Simulation summary

- Ga3PAs2 [P63mc, No. 186]: LDA formation energy -0.32 eV per atom
- HfWTa3C5 [Imm2, No. 44]: WC (remark: doubtful: it includes the strain energy of another functional's geometry) formation energy -0.58 eV per atom